When Hg<sub>2</sub>Zn<sub>2</sub>S<sub>2</sub>TeSe (space group Cm, No. 8) is calculated with N12, the energy of mixing from HgZnSSe and HgZnSTe in the Cm structure is 6.347 meV/atom.